Computed values

Task: estimate the HSEsol result for AgSnSe2 (R-3m).
Answer: computed E_gap 0.0 eV

Task: estimate the r²SCANh result for CaMgSn2P4 (I-4).
Answer: computed E_gap 2.1 eV

Task: estimate the r2SCAN meta-GGA result for NaCuMgTe₂ (No. 160).
Answer: computed E_gap 1.3 eV

Task: estimate the r²SCANh result for HgHf(BO3)2 (P1).
Answer: computed E_gap 3.4 eV

Q: What does HSE06 hybrid DFT give for Rb₂CdI₄ (No. 11)?
A: The computed E_gap is 3.8 eV.

Task: estimate the r²SCAN+rVV10 result for MgP2O6 (C2/c).
Answer: computed E_gap 6.5 eV

Task: estimate the r2SCAN meta-GGA result for NaLiMgSi (No. 216).
Answer: computed E_gap 0.4 eV

Task: estimate the r2SCAN meta-GGA result for NiVF₄ (No. 65).
Answer: computed E_gap 0.4 eV